Relaxed structures from a DFT study of P on N's site at the threading edge (a-type) dislocation in GaN (P63mc)

They can include metastable forms and reference structures, such as a clean host or a free molecule. Learned potentials proposed many of the starting structures, and made any amorphous part.

The defect in the dipole's cell (Ga340N339P, charge +2), relaxed in r2SCAN:
680
Lattice="27.1075 0 -0.0001 1.6682 27.6389 -0.0003 0 0 10.3674" pbc="T T T"
Ga 19.457 0.181 0.009
Ga 22.825 0.198 0.002
Ga 16.056 0.329 0.005
Ga 26.234 0.372 0.009
Ga 12.659 0.53 0.008
Ga 2.531 0.555 0.007
Ga 5.921 0.706 0.005
Ga 9.276 0.7 0.006
Ga 17.823 2.945 0.003
Ga 21.139 2.898 0.003
Ga 24.466 2.953 0.001
Ga 0.733 3.105 0.002
Ga 14.464 3.094 0.001
Ga 4.149 3.302 0.002
Ga 11.06 3.303 0.001
Ga 7.607 3.471 0.003
Ga 13.749 17.229 0.001
Ga 26.994 19.884 0
Ga 15.385 19.96 0.007
Ga 2.95 20.057 0.002
Ga 12.311 20.102 0.004
Ga 6.065 20.153 0.001
Ga 9.195 20.168 0.001
Ga 24.909 22.485 0.001
Ga 28.226 22.708 0.006
Ga 4.376 22.848 0.003
Ga 14.08 22.793 0.006
Ga 7.615 22.912 0.003
Ga 10.845 22.893 0.004
Ga 22.832 25.034 0.002
Ga 26.307 25.27 0.015
Ga 15.908 25.403 0.012
Ga 2.595 25.459 0.009
Ga 5.944 25.597 0.005
Ga 9.253 25.638 0.005
Ga 12.561 25.57 0.007
N 21.198 19.616 1.817
N 18.035 8.442 1.946
N 21.16 8.385 1.946
N 24.293 8.419 1.945
N 27.403 8.544 1.943
N 14.944 8.581 1.944
N 3.33 8.76 1.934
N 11.927 8.794 1.933
N 6.153 9.164 1.886
N 9.111 9.185 1.883
N 19.642 11.2 1.937
N 22.702 11.179 1.936
N 16.61 11.335 1.938
N 25.749 11.281 1.936
N 1.646 11.487 1.933
N 13.617 11.538 1.935
N 4.579 11.792 1.918
N 10.686 11.821 1.918
N 7.63 11.927 1.912
N 21.179 13.955 1.925
N 24.193 14.016 1.927
N 18.177 14.084 1.932
N 27.184 14.219 1.931
N 15.194 14.293 1.936
N 3.047 14.48 1.93
N 12.221 14.522 1.932
N 6.091 14.634 1.927
N 9.175 14.647 1.928
N 22.659 16.745 1.912
N 19.724 16.812 1.919
N 25.633 16.937 1.926
N 16.755 17.038 1.936
N 1.502 17.195 1.936
N 13.768 17.253 1.941
N 4.547 17.356 1.936
N 7.634 17.418 1.937
N 10.721 17.383 1.939
N 24.039 19.632 1.92
N 18.36 19.745 1.936
N 26.986 19.902 1.938
N 15.385 19.978 1.948
N 2.945 20.066 1.944
N 12.313 20.112 1.947
N 6.062 20.157 1.945
N 9.196 20.173 1.946
N 19.457 0.142 1.985
N 22.821 0.171 1.974
N 16.067 0.286 1.972
N 26.226 0.334 1.972
N 2.526 0.519 1.969
N 12.672 0.491 1.973
N 5.921 0.682 1.974
N 9.281 0.675 1.975
N 17.824 2.915 1.969
N 21.136 2.871 1.968
N 24.46 2.925 1.966
N 0.73 3.071 1.966
N 14.471 3.059 1.967
N 4.147 3.265 1.97
N 11.066 3.265 1.97
N 7.609 3.457 1.984
N 19.522 5.625 1.958
N 22.773 5.62 1.958
N 16.261 5.708 1.959
N 26.048 5.696 1.958
N 2.269 5.854 1.962
N 12.951 5.871 1.962
N 5.69 6.124 1.973
N 9.539 6.147 1.971
P 21.199 21.384 1.953
N 24.965 22.506 1.957
N 17.357 22.595 1.964
N 28.234 22.699 1.958
N 4.377 22.837 1.956
N 14.084 22.784 1.961
N 7.616 22.902 1.957
N 10.848 22.885 1.958
N 22.813 25.022 1.992
N 19.361 25.122 1.981
N 26.3 25.241 1.979
N 2.592 25.429 1.968
N 15.931 25.363 1.976
N 12.571 25.546 1.969
N 5.942 25.574 1.966
N 9.256 25.619 1.967
Ga 19.472 2.023 2.602
Ga 22.812 2.038 2.599
Ga 16.111 2.15 2.598
Ga 26.185 2.174 2.599
Ga 12.721 2.34 2.599
Ga 2.48 2.357 2.6
Ga 5.906 2.539 2.602
Ga 9.304 2.536 2.602
Ga 21.146 4.725 2.594
Ga 17.87 4.77 2.594
Ga 24.429 4.773 2.593
Ga 0.645 4.906 2.593
Ga 14.562 4.905 2.592
Ga 4.037 5.099 2.598
Ga 11.18 5.107 2.596
Ga 7.603 5.322 2.635
Ga 19.579 7.469 2.592
Ga 22.739 7.463 2.592
Ga 25.894 7.535 2.591
Ga 16.438 7.551 2.592
Ga 1.904 7.676 2.592
Ga 13.341 7.697 2.592
Ga 4.928 7.886 2.592
Ga 10.335 7.906 2.59
Ga 21.167 10.218 2.59
Ga 18.085 10.277 2.59
Ga 24.258 10.252 2.589
Ga 15.043 10.422 2.589
Ga 27.319 10.381 2.588
Ga 3.219 10.597 2.584
Ga 12.049 10.632 2.584
Ga 6.136 10.954 2.583
Ga 9.134 10.971 2.582
Ga 19.643 13.018 2.587
Ga 22.706 12.996 2.586
Ga 25.752 13.107 2.584
Ga 16.619 13.166 2.587
Ga 1.644 13.322 2.583
Ga 13.631 13.376 2.585
Ga 4.61 13.601 2.585
Ga 10.664 13.628 2.586
Ga 7.635 13.722 2.585
Ga 21.177 15.748 2.588
Ga 24.218 15.824 2.58
Ga 18.161 15.897 2.584
Ga 27.203 16.046 2.584
Ga 15.188 16.124 2.589
Ga 3.072 16.302 2.587
Ga 12.203 16.343 2.589
Ga 6.106 16.448 2.588
Ga 9.167 16.461 2.588
Ga 22.681 18.52 2.581
Ga 19.709 18.591 2.586
Ga 25.611 18.752 2.588
Ga 16.785 18.857 2.599
Ga 1.468 19.024 2.59
Ga 13.798 19.082 2.595
Ga 4.53 19.181 2.59
Ga 7.632 19.242 2.59
Ga 10.733 19.208 2.592
Ga 18.774 21.485 2.649
Ga 26.697 21.709 2.595
Ga 15.625 21.793 2.592
Ga 2.8 21.888 2.591
Ga 12.424 21.939 2.593
Ga 6.015 21.985 2.591
Ga 9.222 22.002 2.591
Ga 24.68 24.303 2.625
Ga 17.541 24.42 2.615
Ga 28.069 24.518 2.601
Ga 14.188 24.616 2.599
Ga 4.306 24.666 2.595
Ga 7.607 24.737 2.594
Ga 10.888 24.721 2.596
Ga 22.837 26.958 2.61
Ga 19.378 27.05 2.601
Ga 26.244 27.078 2.606
Ga 15.98 27.21 2.603
Ga 2.538 27.261 2.6
Ga 5.923 27.416 2.597
Ga 12.601 27.393 2.599
Ga 9.264 27.466 2.598
Ga 7.638 8.446 2.714
Ga 23.617 21.358 2.69
Ga 21.071 24.565 2.706
N 16.449 7.545 4.537
N 19.582 7.467 4.539
N 22.736 7.462 4.538
N 25.885 7.532 4.536
N 1.885 7.667 4.53
N 13.364 7.684 4.53
N 4.895 7.86 4.52
N 10.374 7.877 4.518
N 7.643 8.147 4.507
N 21.166 10.211 4.531
N 24.26 10.242 4.53
N 18.081 10.266 4.531
N 15.04 10.404 4.53
N 27.326 10.363 4.528
N 3.23 10.576 4.523
N 12.044 10.613 4.524
N 6.154 10.909 4.5
N 9.122 10.929 4.498
N 19.635 13.007 4.523
N 22.709 12.985 4.522
N 16.608 13.15 4.526
N 25.769 13.085 4.521
N 1.664 13.299 4.523
N 13.621 13.358 4.527
N 4.629 13.576 4.516
N 10.652 13.606 4.517
N 7.639 13.701 4.512
N 21.172 15.736 4.512
N 24.238 15.793 4.508
N 18.153 15.886 4.517
N 27.22 16.024 4.522
N 15.188 16.115 4.531
N 3.087 16.284 4.525
N 12.198 16.327 4.529
N 6.113 16.435 4.524
N 9.166 16.448 4.525
N 22.678 18.463 4.477
N 19.752 18.6 4.495
N 25.609 18.725 4.516
N 16.833 18.87 4.537
N 1.468 19.009 4.533
N 13.815 19.072 4.539
N 4.532 19.173 4.534
N 7.635 19.236 4.535
N 10.74 19.2 4.537
N 2.79 21.894 4.549
N 6.013 21.991 4.547
N 9.227 22.007 4.547
N 19.472 2.025 4.565
N 22.805 2.041 4.563
N 16.114 2.169 4.559
N 26.18 2.2 4.559
N 2.477 2.388 4.562
N 12.724 2.367 4.563
N 5.908 2.561 4.571
N 9.305 2.556 4.571
N 21.146 4.732 4.552
N 17.875 4.778 4.552
N 24.424 4.785 4.551
N 0.637 4.927 4.551
N 14.571 4.922 4.551
N 4.031 5.125 4.56
N 11.188 5.13 4.559
N 7.608 5.33 4.593
N 23.522 21.348 4.574
N 18.871 21.581 4.584
N 26.671 21.715 4.554
N 15.652 21.8 4.552
N 12.437 21.941 4.55
N 21.001 24.232 4.578
N 24.635 24.33 4.585
N 17.55 24.454 4.575
N 28.051 24.542 4.564
N 14.197 24.632 4.563
N 4.3 24.687 4.558
N 10.893 24.734 4.557
N 7.608 24.753 4.556
N 22.801 26.906 4.58
N 19.389 27.045 4.563
N 26.229 27.103 4.569
N 15.986 27.241 4.566
N 2.532 27.292 4.562
N 5.923 27.441 4.562
N 12.605 27.414 4.564
N 9.266 27.485 4.563
Ga 19.456 0.186 5.201
Ga 22.83 0.204 5.201
Ga 16.044 0.346 5.2
Ga 26.236 0.373 5.195
Ga 12.655 0.535 5.193
Ga 2.531 0.556 5.191
Ga 5.921 0.707 5.189
Ga 9.275 0.701 5.19
Ga 17.822 2.948 5.189
Ga 21.14 2.9 5.189
Ga 24.467 2.955 5.188
Ga 0.734 3.106 5.186
Ga 14.461 3.1 5.186
Ga 4.149 3.302 5.185
Ga 11.058 3.305 5.185
Ga 7.607 3.471 5.187
Ga 19.524 5.638 5.182
Ga 22.775 5.633 5.181
Ga 16.262 5.722 5.179
Ga 26.048 5.71 5.179
Ga 2.265 5.869 5.174
Ga 12.952 5.887 5.172
Ga 5.692 6.153 5.17
Ga 9.529 6.18 5.167
Ga 18.035 8.433 5.181
Ga 21.161 8.379 5.181
Ga 24.295 8.411 5.18
Ga 27.403 8.53 5.179
Ga 14.947 8.566 5.18
Ga 3.326 8.739 5.178
Ga 11.935 8.772 5.177
Ga 6.189 9.107 5.157
Ga 9.083 9.13 5.155
Ga 19.636 11.178 5.18
Ga 22.707 11.158 5.18
Ga 16.598 11.311 5.18
Ga 25.764 11.256 5.178
Ga 1.662 11.461 5.176
Ga 13.605 11.514 5.177
Ga 4.604 11.761 5.171
Ga 10.665 11.791 5.172
Ga 7.632 11.901 5.169
Ga 21.177 13.919 5.181
Ga 18.158 14.049 5.18
Ga 24.218 13.974 5.177
Ga 27.211 14.189 5.176
Ga 15.174 14.267 5.18
Ga 3.073 14.453 5.176
Ga 12.2 14.496 5.179
Ga 6.102 14.616 5.175
Ga 9.167 14.628 5.176
Ga 19.701 16.747 5.181
Ga 22.7 16.657 5.173
Ga 25.663 16.906 5.176
Ga 16.74 17.018 5.188
Ga 1.525 17.169 5.179
Ga 13.75 17.228 5.185
Ga 4.56 17.34 5.18
Ga 7.635 17.406 5.18
Ga 10.711 17.366 5.183
Ga 24.053 19.624 5.157
Ga 18.398 19.749 5.213
Ga 26.99 19.882 5.182
Ga 15.387 19.96 5.195
Ga 2.949 20.056 5.184
Ga 12.311 20.101 5.189
Ga 6.065 20.153 5.184
Ga 9.195 20.168 5.185
Ga 24.93 22.479 5.186
Ga 17.29 22.631 5.223
Ga 28.232 22.707 5.185
Ga 4.379 22.848 5.186
Ga 14.069 22.793 5.194
Ga 7.615 22.912 5.186
Ga 10.842 22.893 5.188
Ga 22.87 25.047 5.237
Ga 19.258 25.241 5.235
Ga 26.315 25.272 5.205
Ga 15.892 25.413 5.202
Ga 2.598 25.46 5.193
Ga 5.944 25.597 5.189
Ga 9.252 25.639 5.189
Ga 12.556 25.571 5.192
Ga 20.443 22.522 5.308
Ga 21.268 19.278 5.358
N 0.728 3.069 7.15
N 19.522 5.625 7.142
N 22.773 5.619 7.141
N 16.26 5.709 7.143
N 26.047 5.693 7.142
N 2.269 5.852 7.145
N 12.948 5.874 7.145
N 18.034 8.441 7.13
N 21.16 8.383 7.13
N 24.294 8.416 7.129
N 27.404 8.54 7.126
N 14.943 8.581 7.127
N 3.331 8.758 7.118
N 11.927 8.795 7.116
N 6.154 9.163 7.069
N 9.111 9.186 7.066
N 19.641 11.195 7.12
N 22.703 11.173 7.119
N 16.608 11.332 7.122
N 25.753 11.271 7.118
N 1.648 11.482 7.117
N 13.617 11.54 7.119
N 4.58 11.791 7.102
N 10.685 11.821 7.101
N 7.631 11.927 7.096
N 21.178 13.943 7.111
N 24.206 13.991 7.109
N 18.171 14.075 7.115
N 27.191 14.209 7.115
N 15.194 14.297 7.121
N 3.05 14.478 7.113
N 12.22 14.522 7.116
N 6.092 14.634 7.111
N 9.175 14.647 7.112
N 22.693 16.68 7.09
N 19.706 16.785 7.103
N 25.649 16.914 7.111
N 16.758 17.052 7.125
N 1.509 17.192 7.119
N 13.766 17.254 7.124
N 4.55 17.356 7.12
N 7.635 17.418 7.121
N 10.721 17.383 7.122
N 24.08 19.565 7.078
N 18.385 19.789 7.126
N 27 19.897 7.124
N 15.385 19.982 7.133
N 2.952 20.066 7.126
N 12.314 20.112 7.132
N 6.065 20.158 7.128
N 9.197 20.173 7.13
N 20.517 22.455 7.144
N 24.981 22.498 7.143
N 28.244 22.702 7.14
N 4.38 22.838 7.14
N 14.073 22.785 7.148
N 7.616 22.903 7.14
N 10.845 22.885 7.142
N 5.941 25.574 7.15
N 19.452 0.15 7.166
N 22.805 0.157 7.166
N 16.059 0.307 7.162
N 26.222 0.33 7.157
N 2.525 0.519 7.153
N 12.667 0.498 7.157
N 5.92 0.682 7.157
N 9.28 0.676 7.159
N 17.825 2.919 7.153
N 21.136 2.873 7.152
N 24.456 2.92 7.151
N 14.466 3.067 7.151
N 4.147 3.264 7.154
N 11.063 3.268 7.154
N 7.608 3.458 7.168
N 5.69 6.123 7.157
N 9.538 6.148 7.155
N 21.259 19.518 7.157
N 17.305 22.614 7.162
N 22.793 24.99 7.194
N 19.299 25.202 7.182
N 26.293 25.231 7.167
N 2.591 25.429 7.152
N 15.911 25.379 7.161
N 12.565 25.549 7.153
N 9.254 25.619 7.151
Ga 22.685 18.468 7.74
Ga 19.744 18.604 7.742
Ga 18.885 21.585 7.73
Ga 19.473 2.019 7.783
Ga 22.804 2.025 7.782
Ga 16.109 2.156 7.783
Ga 26.182 2.171 7.782
Ga 12.719 2.344 7.783
Ga 2.479 2.356 7.783
Ga 5.906 2.539 7.786
Ga 9.303 2.538 7.785
Ga 21.146 4.724 7.778
Ga 17.871 4.771 7.777
Ga 24.427 4.769 7.777
Ga 0.644 4.904 7.777
Ga 14.561 4.909 7.776
Ga 4.037 5.098 7.782
Ga 11.178 5.109 7.78
Ga 7.602 5.323 7.819
Ga 19.579 7.469 7.776
Ga 22.739 7.462 7.775
Ga 25.894 7.532 7.775
Ga 16.438 7.551 7.776
Ga 1.905 7.674 7.776
Ga 13.34 7.698 7.775
Ga 4.928 7.885 7.776
Ga 10.334 7.907 7.774
Ga 21.167 10.216 7.773
Ga 24.259 10.248 7.772
Ga 18.083 10.276 7.774
Ga 15.042 10.421 7.773
Ga 27.323 10.375 7.772
Ga 3.221 10.594 7.768
Ga 12.049 10.633 7.768
Ga 6.137 10.953 7.767
Ga 9.134 10.971 7.766
Ga 19.64 13.015 7.769
Ga 22.708 12.99 7.768
Ga 25.761 13.093 7.768
Ga 16.615 13.163 7.77
Ga 1.65 13.316 7.767
Ga 13.632 13.379 7.769
Ga 4.612 13.6 7.769
Ga 10.664 13.628 7.77
Ga 7.636 13.722 7.769
Ga 21.176 15.744 7.758
Ga 24.235 15.794 7.763
Ga 18.156 15.892 7.765
Ga 27.218 16.034 7.768
Ga 15.191 16.133 7.771
Ga 3.078 16.3 7.77
Ga 12.204 16.344 7.773
Ga 6.108 16.448 7.771
Ga 9.167 16.461 7.772
Ga 25.642 18.72 7.773
Ga 16.814 18.887 7.776
Ga 1.481 19.021 7.773
Ga 13.804 19.083 7.777
Ga 4.535 19.18 7.774
Ga 7.634 19.242 7.774
Ga 10.735 19.208 7.775
Ga 26.725 21.706 7.781
Ga 15.628 21.801 7.781
Ga 2.806 21.888 7.775
Ga 12.422 21.939 7.777
Ga 6.017 21.985 7.775
Ga 9.222 22.002 7.775
Ga 20.976 24.2 7.762
Ga 24.645 24.298 7.801
Ga 17.537 24.441 7.786
Ga 28.065 24.519 7.784
Ga 14.185 24.619 7.782
Ga 4.305 24.667 7.779
Ga 7.606 24.738 7.778
Ga 10.887 24.721 7.779
Ga 22.796 26.899 7.788
Ga 19.382 27.042 7.792
Ga 26.232 27.071 7.787
Ga 15.979 27.221 7.786
Ga 2.536 27.261 7.784
Ga 5.923 27.416 7.781
Ga 12.6 27.395 7.782
Ga 9.263 27.466 7.781
Ga 7.638 8.445 7.898
Ga 23.768 21.238 7.865
N 19.472 2.022 9.75
N 22.803 2.039 9.746
N 16.117 2.161 9.747
N 26.179 2.199 9.743
N 2.477 2.387 9.745
N 12.726 2.364 9.747
N 21.146 4.731 9.736
N 17.875 4.777 9.736
N 24.424 4.783 9.734
N 0.636 4.926 9.735
N 14.572 4.918 9.736
N 4.031 5.125 9.744
N 11.188 5.129 9.743
N 16.449 7.543 9.721
N 19.582 7.466 9.723
N 22.736 7.461 9.722
N 25.885 7.531 9.719
N 1.886 7.666 9.714
N 13.364 7.682 9.714
N 4.895 7.859 9.704
N 10.374 7.877 9.702
N 7.643 8.147 9.691
N 21.166 10.209 9.715
N 24.261 10.241 9.714
N 18.08 10.264 9.715
N 15.038 10.402 9.714
N 27.328 10.361 9.712
N 3.23 10.576 9.707
N 12.044 10.612 9.707
N 6.154 10.909 9.684
N 9.122 10.929 9.682
N 19.633 13.004 9.707
N 22.71 12.982 9.706
N 16.604 13.145 9.71
N 25.773 13.081 9.707
N 1.665 13.3 9.708
N 13.619 13.358 9.711
N 4.629 13.576 9.7
N 10.651 13.606 9.701
N 7.638 13.701 9.696
N 21.172 15.73 9.694
N 24.246 15.781 9.697
N 18.143 15.873 9.703
N 27.222 16.025 9.707
N 15.185 16.114 9.714
N 3.088 16.284 9.709
N 12.196 16.327 9.713
N 6.114 16.435 9.708
N 9.165 16.448 9.709
N 22.734 18.421 9.663
N 19.7 18.555 9.676
N 25.611 18.731 9.706
N 16.826 18.87 9.718
N 1.47 19.01 9.717
N 13.813 19.072 9.723
N 4.532 19.173 9.718
N 7.635 19.237 9.719
N 10.739 19.201 9.721
N 23.494 21.335 9.701
N 18.91 21.562 9.709
N 26.657 21.715 9.74
N 15.668 21.799 9.747
N 2.785 21.894 9.733
N 12.442 21.942 9.736
N 6.012 21.991 9.731
N 9.228 22.007 9.732
N 28.046 24.54 9.748
N 14.203 24.631 9.748
N 4.298 24.686 9.741
N 10.895 24.734 9.742
N 7.608 24.753 9.74
N 2.531 27.291 9.746
N 5.923 27.44 9.746
N 12.606 27.413 9.749
N 9.267 27.485 9.747
N 5.908 2.561 9.754
N 9.306 2.555 9.755
N 7.609 5.33 9.777
N 21.011 24.174 9.772
N 24.619 24.327 9.768
N 17.567 24.448 9.761
N 22.795 26.901 9.764
N 19.4 27.024 9.765
N 26.226 27.1 9.751
N 15.991 27.234 9.752
Ga 20.646 22.341 10.21
Ga 6.189 9.107 10.341
Ga 9.083 9.129 10.339
Ga 21.26 19.244 10.33
Ga 19.524 5.636 10.365
Ga 22.775 5.632 10.365
Ga 16.263 5.72 10.362
Ga 26.048 5.709 10.362
Ga 2.265 5.869 10.358
Ga 12.953 5.885 10.356
Ga 5.692 6.153 10.354
Ga 9.53 6.179 10.351
Ga 18.035 8.431 10.364
Ga 21.161 8.378 10.364
Ga 24.295 8.41 10.364
Ga 27.403 8.529 10.364
Ga 14.946 8.564 10.364
Ga 3.326 8.739 10.362
Ga 11.935 8.771 10.361
Ga 19.636 11.176 10.364
Ga 22.707 11.156 10.363
Ga 16.596 11.308 10.364
Ga 25.765 11.253 10.363
Ga 1.662 11.461 10.36
Ga 13.605 11.513 10.36
Ga 4.604 11.761 10.355
Ga 10.665 11.79 10.355
Ga 7.632 11.901 10.353
Ga 21.177 13.913 10.36
Ga 18.154 14.04 10.362
Ga 24.222 13.966 10.362
Ga 27.212 14.189 10.36
Ga 15.173 14.266 10.362
Ga 3.073 14.454 10.36
Ga 12.199 14.495 10.362
Ga 6.102 14.616 10.359
Ga 9.167 14.628 10.36
Ga 22.705 16.632 10.361
Ga 19.692 16.723 10.359
Ga 25.664 16.906 10.361
Ga 16.738 17.018 10.363
Ga 1.527 17.17 10.364
Ga 4.56 17.34 10.365
Ga 7.635 17.406 10.364
Ga 10.71 17.367 10.366
Ga 24.055 19.619 10.363
Ga 18.389 19.759 10.363
Ga 17.343 22.617 10.364
Ga 19.316 25.182 10.364
